Formula & Space group & Case & Theory & Remark & Result & experiment \\
\hline
rutile SnO2 & P42/mnm & - & r2SCAN & - & shear modulus (VRH average) 98.18 GPa; VRH Young's modulus 254.4 GPa & shear modulus 101.67 GPa (rutile, 298 K, Hill average from single-crystal constants, ultrasonic pulse), Young's modulus 263 GPa (298 K) \\
Nb$_{2}$VRe & P2/m & - & PET-OMat-S (machine-learned potential) & - & shear modulus (VRH average) 64.97 GPa; VRH Young's modulus 177.3 GPa; Poisson's ratio (Voigt–Reuss–Hill average) 0.365; longitudinal sound velocity v$_{l}$ (polycrystalline) 5.300 km/s; transverse wave speed c$_{T}$ in a polycrystalline solid 2.445 km/s; θ$_{D}$ from the mean sound velocity 324.4 K & - \\
ordered LiTa$_{0.5}$Nb$_{0.5}$Se$_{3}$ & P4/m & - & SevenNet-l3i5 (machine-learned potential) & - & shear modulus (VRH average) 17.02 GPa; VRH Young's modulus 47.12 GPa; C$_{11}$ 89.24 GPa; C$_{12}$ 67.04 GPa; C$_{13}$ 36.29 GPa; C$_{33}$ 160.8 GPa & - \\
wurtzite GaP & P63mc & - & MACE-MPA-0 (machine-learned potential) & - & shear modulus (VRH average) 42.13 GPa; VRH Young's modulus 107.7 GPa; C$_{11}$ 134.2 GPa; C$_{12}$ 55.74 GPa; C$_{13}$ 41.75 GPa; C$_{33}$ 186.4 GPa & GaP (F-43m): shear modulus 56.5 GPa, Young's modulus 140 GPa \\
HgCuAl$_{2}$O$_{4}$ & P$\bar{6}$m2 & - & SevenNet-l3i5 (machine-learned potential) & - & shear modulus (VRH average) 48.33 GPa; VRH Young's modulus 129.5 GPa; C$_{11}$ 271.5 GPa; C$_{12}$ 109.0 GPa; C$_{13}$ 37.77 GPa; C$_{33}$ 300.0 GPa & - \\
TiWTaC$_{3}$ & C2/m & - & PET-OMat-S (machine-learned potential) & - & shear modulus (VRH average) 177.5 GPa; VRH Young's modulus 445.4 GPa; highest phonon frequency at q = 0 for the cell used in the calculation 690.9 cm-1; E − E(Imm2 ordering) 4.587 meV per atom; Poisson's ratio (Voigt–Reuss–Hill average) 0.255; longitudinal sound velocity v$_{l}$ (polycrystalline) 6.794 km/s & - \\
LaPbAlNbO$_{6}$ & F$\bar{4}$3m & - & MACE-MPA-0 (machine-learned potential) & - & shear modulus (VRH average) 58.78 GPa; VRH Young's modulus 159.9 GPa; C$_{11}$ 291.3 GPa; C$_{12}$ 140.4 GPa; C$_{44}$ 49.69 GPa; Poisson's ratio (Voigt–Reuss–Hill average) 0.360 & - \\
CdHg$_{3}$Zn$_{2}$S$_{6}$ & P3m1 & - & PET-MAD-S 1.6 (machine-learned potential) & - & shear modulus (VRH average) 17.97 GPa; VRH Young's modulus 49.08 GPa; C$_{11}$ 81.14 GPa; C$_{12}$ 49.39 GPa; C$_{13}$ 45.12 GPa; C$_{33}$ 109.4 GPa & - \\
Tl$_{2}$La$_{2}$Sb$_{2}$O & Imm2 & - & MACE-MPA-0 (machine-learned potential) & - & shear modulus (VRH average) 8.39 GPa; VRH Young's modulus 23.55 GPa & - \\
ordered InSb$_{0.25}$P$_{0.75}$ & P$\bar{4}$3m & - & LDA & - & shear modulus (VRH average) 29.22 GPa; VRH Young's modulus 75.92 GPa; C$_{11}$ 88.97 GPa; C$_{12}$ 49.94 GPa; C$_{44}$ 38.31 GPa; Poisson's ratio (Voigt–Reuss–Hill average) 0.299 & - \\
VPtSi & F$\bar{4}$3m & - & MACE-MPA-0 (machine-learned potential) & - & shear modulus (VRH average) 41.57 GPa; VRH Young's modulus 116.2 GPa; C$_{11}$ 220.0 GPa; C$_{12}$ 173.3 GPa; C$_{44}$ 61.15 GPa; Poisson's ratio (Voigt–Reuss–Hill average) 0.398 & - \\
TiPN$_{3}$ & Amm2 & - & PET-MAD-S 1.6 (machine-learned potential) & - & shear modulus (VRH average) 77.85 GPa; VRH Young's modulus 203.3 GPa; Poisson's ratio (Voigt–Reuss–Hill average) 0.306; longitudinal sound velocity v$_{l}$ (polycrystalline) 9.453 km/s; transverse wave speed c$_{T}$ in a polycrystalline solid 5.000 km/s; θ$_{D}$ from the mean sound velocity 709.7 K & - \\
TaVSe$_{2}$ & R$\bar{3}$m & - & SevenNet-l3i5 (machine-learned potential) & doubtful: it relaxed to a cell whose proportions differ from the given one's by over 8% & shear modulus (VRH average) 48.63 GPa; VRH Young's modulus 124.0 GPa; C$_{11}$ 148.5 GPa; C$_{12}$ 49.29 GPa; C$_{13}$ 56.48 GPa; C$_{33}$ 218.3 GPa & - \\
AlTiNd$_{2}$O$_{6}$ & P4/mmm & - & MACE-MPA-0 (machine-learned potential) & not the ground state & shear modulus (VRH average) 93.97 GPa; VRH Young's modulus 241.6 GPa; C$_{11}$ 319.7 GPa; C$_{12}$ 122.5 GPa; C$_{13}$ 128.1 GPa; C$_{33}$ 292.8 GPa & - \\
TiMo$_{2}$NiSi$_{4}$ & Pm & - & SevenNet-0 (machine-learned potential) & doubtful: it relaxed to a cell whose proportions differ from the given one's by over 8% & shear modulus (VRH average) 32.33 GPa; VRH Young's modulus 91.39 GPa & - \\
ordered Ta$_{0.25}$Nb$_{0.75}$S$_{2}$ & Cmmm & - & MACE-MPA-0 (machine-learned potential) & - & shear modulus (VRH average) 45.09 GPa; VRH Young's modulus 117.0 GPa & - \\
ordered Ba$_{0.5}$Sr$_{0.5}$ZrO$_{3}$ & Amm2 & - & rigid-ion Morse (force field) & doubtful & shear modulus (VRH average) 101.7 GPa; VRH Young's modulus 256.8 GPa; Poisson's ratio (Voigt–Reuss–Hill average) 0.263; longitudinal sound velocity v$_{l}$ (polycrystalline) 7.427 km/s; transverse wave speed c$_{T}$ in a polycrystalline solid 4.210 km/s; θ$_{D}$ from the mean sound velocity 570.6 K & - \\
Pt2CuAl & I-4m2 & - & EAM (force field) & - & shear modulus (VRH average) 60.50 GPa; VRH Young's modulus 165.5 GPa; C$_{11}$ 261.9 GPa; C$_{12}$ 179.8 GPa; C$_{13}$ 184.7 GPa; C$_{33}$ 254.3 GPa & - \\
Y$_{3}$AlO$_{6}$ & R3 & - & MACE-MPA-0 (machine-learned potential) & - & shear modulus (VRH average) 68.28 GPa; VRH Young's modulus 177.9 GPa; C$_{11}$ 277.1 GPa; C$_{12}$ 136.7 GPa; C$_{13}$ 92.48 GPa; C$_{33}$ 194.4 GPa & - \\
LaYCo$_{6}$Sn$_{4}$ & P6/mmm & - & PET-OMat-S (machine-learned potential) & - & shear modulus (VRH average) 68.55 GPa; VRH Young's modulus 171.9 GPa; C$_{11}$ 191.3 GPa; C$_{12}$ 57.90 GPa; C$_{13}$ 75.57 GPa; C$_{33}$ 262.5 GPa & - \\
ordered CdSe$_{0.5}$Te$_{0.5}$ & P3m1 & - & MACE-MPA-0 (machine-learned potential) & - & shear modulus (VRH average) 12.62 GPa; VRH Young's modulus 33.90 GPa; C$_{11}$ 54.41 GPa; C$_{12}$ 29.99 GPa; C$_{13}$ 23.16 GPa; C$_{33}$ 62.48 GPa & - \\
ZrOS & P213 & - & PBE & - & shear modulus (VRH average) 52.40 GPa; VRH Young's modulus 138.7 GPa; C$_{11}$ 199.2 GPa; C$_{12}$ 97.11 GPa; C$_{44}$ 53.31 GPa & - \\
Ba$_{2}$ZrPbO$_{6}$ & P4/mmm & - & SevenNet-0 (machine-learned potential) & - & shear modulus (VRH average) 69.15 GPa; VRH Young's modulus 173.8 GPa; C$_{11}$ 209.0 GPa; C$_{12}$ 83.96 GPa; C$_{13}$ 64.00 GPa; C$_{33}$ 228.8 GPa & - \\
ZrLi & Pm$\bar{3}$m & in the ZrRu lattice & MACE-MPA-0 (machine-learned potential) & - & shear modulus (VRH average) 29.77 GPa; VRH Young's modulus 77.33 GPa; C$_{11}$ 82.27 GPa; C$_{12}$ 55.01 GPa; C$_{44}$ 49.87 GPa; Poisson's ratio (Voigt–Reuss–Hill average) 0.299 & - \\
B1 cadmium(II) telluride & - & - & PET-OMAD-S (machine-learned potential) & - & shear modulus (VRH average) 20.65 GPa; VRH Young's modulus 54.35 GPa; C$_{11}$ 103.6 GPa; C$_{12}$ 22.10 GPa; C$_{44}$ 12.61 GPa; Poisson's ratio (Voigt–Reuss–Hill average) 0.316 & CdTe (F-43m): shear modulus 14.2 GPa, Young's modulus 38.1 GPa (literature aggregate value); CdTe (zincblende, F-43m): Poisson's ratio 0.41 \\
zinc-blende CdS & F-43m & - & PET-OMat-S (machine-learned potential) & - & shear modulus (VRH average) 18.35 GPa; VRH Young's modulus 49.40 GPa; C$_{11}$ 67.61 GPa; C$_{12}$ 46.46 GPa; C$_{44}$ 26.53 GPa & CdS (P63mc): Young's modulus 45 GPa; CdS (hexagonal, P63mc): shear modulus 15 GPa (polycrystal, 293 K) \\
Co2Pt5RuSi8 & Cm & - & MACE-MPA-0 (machine-learned potential) & - & shear modulus (VRH average) 77.94 GPa; VRH Young's modulus 205.7 GPa; Poisson's ratio (Voigt–Reuss–Hill average) 0.320; longitudinal sound velocity v$_{l}$ (polycrystalline) 5.336 km/s; transverse wave speed c$_{T}$ in a polycrystalline solid 2.748 km/s; θ$_{D}$ from the mean sound velocity 377.7 K & - \\
lithium metathiogermanate (Li$_{2}$GeS$_{3}$) & Cmc2$_{1}$ & - & MACE-MPA-0+D3(BJ) (machine-learned potential) & - & shear modulus (VRH average) 15.66 GPa; VRH Young's modulus 41.50 GPa; Poisson's ratio (Voigt–Reuss–Hill average) 0.325; longitudinal sound velocity v$_{l}$ (polycrystalline) 4.855 km/s; transverse wave speed c$_{T}$ in a polycrystalline solid 2.471 km/s; θ$_{D}$ from the mean sound velocity 305.2 K & - \\
NaLaSn$_{2}$O$_{6}$ & P4/mmm & - & PBEsol & - & shear modulus (VRH average) 79.26 GPa; VRH Young's modulus 204.0 GPa; C$_{11}$ 300.9 GPa; C$_{12}$ 74.39 GPa; C$_{13}$ 97.17 GPa & - \\
Cu3BrI2 & Cm & Cm order & PET-MAD-S 1.6 (machine-learned potential) & - & shear modulus (VRH average) 13.93 GPa; VRH Young's modulus 38.11 GPa; highest phonon frequency at q = 0 for the cell used in the calculation 167.6 cm-1; E − E(Imm2 ordering) 3.031 meV per atom & - \\
Hg$_{3}$S$_{2}$Se & P3m1 & - & PET-OMAD-S (machine-learned potential) & - & shear modulus (VRH average) 13.86 GPa; VRH Young's modulus 38.34 GPa; C$_{11}$ 78.47 GPa; C$_{12}$ 44.72 GPa; C$_{13}$ 39.30 GPa; C$_{33}$ 85.94 GPa & - \\
HfSiC$_{2}$ & P6$_{3}$mc & - & PET-OMAD-S (machine-learned potential) & - & shear modulus (VRH average) 56.53 GPa; VRH Young's modulus 152.5 GPa; C$_{11}$ 275.7 GPa; C$_{12}$ 103.0 GPa; C$_{13}$ 123.1 GPa; C$_{33}$ 264.4 GPa & - \\